DFT results

| Formula | Case | Functional | d(Si–Ge) at the TS (bond formed) [Å] | d(H–Si) at the TS (bond formed) [Å] | Transition-state interatomic distance of the Si–H bond broken in the reaction [Å] | Lower limit of the transition-state imaginary frequency [cm⁻¹] |
|---|---|---|---|---|---|---|
| adsorbate-free Si(001)-(2×1) | reaction SiH3CH3(g) → SiH2CH3* + H* (dissociative adsorption; SiH2CH3 goes to the Ge atom and H to the Si atom) at the two atoms of one dimer (bare Si and bare Ge), A = 2.36 nm² per surface cell | r2SCAN+rVV10 | 2.77 | 1.57 | 1.83 | 205 |